r2SCAN+rVV10 predicts that CuH10C10P2O2I (C2) has an electron effective mass m* of 4.20 m_e.

r2SCAN gives Sr3AlHO4 (I4/mcm) an electron effective mass m* of 0.90 m_e.

r2SCAN+U predicts that SrCo(SeO4)2 (R-3) has an electron effective mass m* of 0.51 m_e.

r2SCAN+rVV10 predicts that Li2GeBr4 (Fdd2) has an electron effective mass m* of 0.63 m_e.